Computed values

Task: estimate the DFT-r2SCAN result for an antimony dopant on a tellurium site (Sb_Te) (next to 4 Cd) in Mg3Cd3Se4Te2 in P3m1, no. 156 (1 out of 8).
Answer: ΔE_sub 1.57 eV

Q: What does DFT-PBEsol give for a neutral Na vacancy in Na2Fe2OSe2 in I4/mmm (35-atom cell)?
A: The electronic density of states near the Fermi level (within about 0.4 eV) is 0.653 states/eV per atom, the spin polarization near E_F is -28.67 %, the cell spin magnetic moment is 37.02 Bohr magnetons and the maximum local spin moment is 3.085 Bohr magnetons.

Task: estimate the DFT-PBEsol result for a film with its surfaces parallel to the (110) planes of Ir2CoZn (around 8 angstroms thick, outermost cobalt swapped out for iron).
Answer: magnetic moment per atom 0.54 μB/atom

Task: estimate the HISS result for the (100) Ca2HfO4 surface in Pbam, no. 55 (d_slab = 8.5 Å).
Answer: theoretical band gap 3.99 eV

Task: estimate the AM05 result for a neutral vacancy on the molybdenum sublattice (V_Mo) (next to 5 Al and 9 Mo) in Mo4Al3 in I4/mmm, no. 139 (35-atom simulation cell).
Answer: electronic density of states near the Fermi level (within about 0.4 eV) 0.514 states/eV per atom

Task: estimate the DFT-r2SCAN result for Au4In5Sn3 in Cm, no. 8.
Answer: electronic density of states near the Fermi level (within about 0.4 eV) 0.325 states/eV per atom

Task: estimate the DFT-HSE06 result for the (010) Cd2Zn3Se2Te3 surface in Cm, no. 8 (d_slab = 6.4 Å).
Answer: theoretical E_g^dir 2.469 eV

Q: What does DFT-HSE06 give for As substituting for Sb (next to 4 Ca and 8 Sb) in CaSb2 in Fddd (1 in 16) (remark: doubtful: the cells may differ in a second way, such as a distortion that only some of them made, so their differences needn't come from the stated change)?
A: The electronic density of states near the Fermi level (within about 0.4 eV) is 0.207 states/eV per atom.

Q: What does WC give for LuCuPbSe3 in Cmcm, no. 63?
A: The ΔE_f is -1.00 eV atom⁻¹.

Q: What does DFT-HSE06 give for the (110) MgPtPdAl surface in F-43m, no. 216 (d_slab = 4.4 Å)?
A: The theoretical band gap is 0.00 eV.

Task: estimate the BEEF-vdW result for Nb2AlC MAX phase in P6_3/mmc, no. 194.
Answer: electronic density of states near the Fermi level (within about 0.4 eV) 0.367 states/eV per atom

Q: What does B3LYP give for a neutral hydrogen interstitial defect (H_i) in MgCdZn4S6 in P3m1, no. 156 (36-atom simulation cell) (remark: doubtful)?
A: The cell spin magnetic moment is 0.500 Bohr magnetons and the maximum local spin moment is 0.124 Bohr magnetons.

Task: estimate the DFT-r2SCAN result for a neutral vacancy on the nitrogen sublattice (V_N) (site 2 of 3) in Ga6N3P2As in Pm, no. 6 (24-atom simulation cell).
Answer: average outward movement of the atoms coordinating the defect site 0.014 angstrom and greatest distance moved by any host atom 0.382 angstrom

Q: What does EAM (force field) give for MoPd5 in P-62m, no. 189?
A: The G_VRH is 37.82 GPa, the VRH Young's modulus is 105.3 GPa, the C11 is 218.9 GPa, the C12 is 148.6 GPa, the C13 is 115.5 GPa and the C33 is 279.0 GPa.

Q: What does DFT-PBEsol give for the (11-20) surface of BaSrTe2 in R3m (9.4 Å film)?
A: The ionisation energy is 4.23 eV.

Q: What does DFT-PBEsol give for Sr5Ta2Sb2O15 in P3m1, no. 156?
A: The ΔE_f is -2.68 eV atom⁻¹.

Task: estimate the DFT-PBEsol result for a hafnium dopant on a vanadium site (Hf_V) in A15 V3Au in Pm-3n, no. 223 (1 out of 24).
Answer: length of lattice vector a 4.837 angstrom, average of the 14 shortest interatomic distances from the doping site 2.869 angstrom and ΔV_atom/V_atom 1.824 %

Q: What does DFT-r2SCAN give for a neutral vacancy on the niobium sublattice (V_Nb) in ZrNb2Fe9 in R-3m, no. 166 (36-site supercell, all Δμ = 0 relative to the elemental phases) (remark: doubtful: it includes the strain energy of another functional's geometry)?
A: The defect formation enthalpy ΔH_f is 2.48 eV.

Task: estimate the DFT-PBEsol result for a lithium dopant on a tantalum site (Li_Ta) in hexagonal tantalum heminitride in P-31m, no. 162 (1 out of 18).
Answer: electronic density of states near the Fermi level (within about 0.4 eV) 0.324 states/eV per atom

Q: What does OFR2 give for TaPt2Se3Te3 in Cm, no. 8 (remark: doubtful: it includes the strain energy of another functional's geometry)?
A: The ΔE_f is -0.40 eV atom⁻¹.

When Nb2O5 (phase not stated) is measured, the band gap is 3.4 eV (n-type).
Task: estimate the HISS result for Nb2O5 in P-1.
Answer: theoretical widest band gap in the vicinity of the Fermi level 4.598 eV and theoretical E_LUMO − E_HOMO 4.598 eV

Task: estimate the SevenNet-0 (machine-learned potential) result for Mo4Pd3Pt5 in C2, no. 5.
Answer: ΔE_f -0.35 eV atom⁻¹

Q: What does DFT (LDA) give for the (010) BaMg5Au2 surface in Immm, no. 71 (d_slab = 12.4 Å)?
A: The work function is 2.59 eV.

Task: estimate the DFT-r2SCAN result for a neutral gallium-on-vanadium antisite (Ga_V) (site 1 of 4) in V8GaC4 in P-1, no. 2 (26-site supercell, all Δμ = 0 relative to the elemental phases).
Answer: defect formation enthalpy ΔH_f 2.50 eV

Q: What does DFT-PBEsol give for SnGeCSi5 in P222, no. 16?
A: The ΔE_f is 0.30 eV atom⁻¹.

Task: estimate the vdW-DF-C09 result for the (110) BaCoTaO5 surface in C2/c, no. 15 (d_slab = 10.6 Å).
Answer: maximum local spin moment 2.809 Bohr magnetons

Q: What does DFT-PBEsol give for the (010) MgCdHgTe3 surface in Cm, no. 8 (d_slab = 9.2 Å)?
A: The surface energy γ is 0.26 J/m².

Task: estimate the optB88-vdW result for the (100) surface of YCoSb2 in P4/nmm (8.5 Å film).
Answer: work function 3.88 eV

Task: estimate the rVV10 result for a (010) film of Sc3Sb2Te (about 12 Å thick ({110} on the underlying cubic axes), with Bi for the outermost Sb).
Answer: theoretical band gap 0.00 eV

Q: What does PBEsol+DMFT give for a sulfur dopant on an oxygen site (S_O) (site 2 of 4) in monoclinic lanthanum orthovanadate (1 out of 16)?
A: The max. long-lived d moment (PM state) is 0.000 Bohr magnetons and the largest unscreened (instantaneous) d-shell local moment is 1.526 Bohr magnetons.

Task: estimate the DFT-PBEsol result for a palladium dopant on a cobalt site (Pd_Co) in Fe2CoSn3 in Cmmm, no. 65 (1 out of 6).
Answer: ΔE_sub -0.35 eV

Task: estimate the MACE-MPA-0+D3(BJ) (machine-learned potential) result for Na2ScSbS4 in P2/m, no. 10.
Answer: G_VRH 30.43 GPa, VRH Young's modulus 75.64 GPa, Poisson's ratio (Voigt–Reuss–Hill average) 0.243, speed of sound (longitudinal, polycrystalline) 5.133 km s⁻¹, transverse elastic wave velocity in the polycrystal 2.991 km s⁻¹ and elastic-constant Debye temperature T_D 359.1 K